Simulation summary

| Compound | Symmetry | Case | Functional | Electron effective mass [m_0] |
|---|---|---|---|---|
| AgPbI3 | Cmcm | - | LAK | 0.47 |
| orthorhombic Cs2AuBi intermetallic | No. 63 | -3% biaxial strain in the (100) plane | HSE06 | 0.22 |
| tetragonal Na2Bi2O2SSe | No. 99 | - | rev-vdW-DF2 | 0.24 |
| cubic ordered Sn0.5Ge2.5N4 | No. 216 | on the lattice of SnSi5N8 | PBEsol | 0.41 |